Calculated properties

r²SCAN-L run on Nb₂Ta₂SrO₆ in #123, neutral oxygen vacancy (3-fold site), 33-atom supercell finished: density of states within about 0.4 eV of the Fermi energy = 0.266 states/eV per atom
WC run on dimagnesium silicide in #225, indium incorporated on the magnesium sublattice, substituted fraction x = 1/16 finished: calculated ε(lowest unoccupied) − ε(highest occupied) = 0.000 eV
DFT-PBEsol run on CdHgSTe in #160, phosphorus incorporated on the sulfur sublattice, substituted fraction x = 1/7 finished: substitution energy E_sub = 1.09 eV
r²SCAN+D3(BJ)+SOC run on (112̄0)-oriented Ca₂BaBr₆ surface in #162, slab thickness = 14.7 Å finished: E_vac − E_VBM = 7.22 eV
HSE12s run on WZrBaN₄ in #11 finished: calculated bandgap = 2.89 eV
DFT (LDA) run on WGe2 in I4/mmm, (101) surface, 6.1 Å film finished: work function = 4.93 eV
DFT-HSE06 run on TaHfVO₆ in #102 finished: calculated bandgap = 2.91 eV
HISS run on InCu₁₀La in #47, neutral copper vacancy (site 5 of 5), 24-atom supercell finished: density of states within about 0.4 eV of the Fermi energy = 0.307 states/eV per atom